PdPtZn2 (I4/mmm) by r2SCAN meta-GGA -> energy of formation -0.63 eV per atom
AuSbF2 (P1) by r2SCAN+rVV10 -> density 8.36 g/cm³, energy above competing phases 56 meV/atom, cohesive energy 3.72 eV/atom, states at Fermi level 0.12 per eV per atom
Y3S5 (P21/m) by r2SCAN+rVV10 -> energy of formation -2.27 eV per atom
CaSbF (Pmmn), spin-restricted by r2SCAN meta-GGA -> calculated band gap 0.00 eV